{"formula": "a-InGaZnO₄ (cooling rate 3 K/ps)", "case": "O atom (bonded to 1 In and 2 Ga; 3.89 Å from the defect) at an O vacancy holding one H (charge -1; as H on metal; the missing O was bonded to 1 In, 1 Ga and 2 Zn; nearest metals Zn at 1.6 Å, Zn at 1.9 Å, Ga at 2.2 Å, In at 2.6 Å and Ga at 3.0 Å)", "xc": "r²SCAN", "remark": "such values missed their lab check; a learned potential made the glass; metals trap two of the electrons, and in HSE06 such forms are almost never as stable as charge +1", "nuclear quadrupole coupling constant C_Q of ¹⁷O [MHz]": 4.29, "quadrupolar asymmetry parameter ηQ": 0.77}